| Formula | System | Theory | Remark | ⁶⁹Ga principal hyperfine coupling constant (smallest in magnitude) [MHz] | Gallium-69 hyperfine parameter along the principal axis of second-strongest coupling [MHz] | Gallium-69 hyperfine parameter along the principal axis of strongest coupling [MHz] |
|---|---|---|---|---|---|---|
| gallium(III) arsenide | antisite Ga on the As sublattice complexed with a missing As atom, charge 0, spin 1/2, about C1 symmetry, nucleus: Ga with 1 Ga at 2.41 Å and 3 As at 2.45 to 2.50 Å, 2.41 Å from the atom with the most spin | HSE06 | rough, as it's sensitive to the k-mesh; the isotropic part lacks core polarization | 37.7 | 39.3 | 55.8 |